Computed values

crystal, symmetry, method, remark, formation energy [eV/atom]
MgScBi, "P4/nmm, No. 129", HSE, doubtful: it includes the strain energy of another functional's geometry, -0.48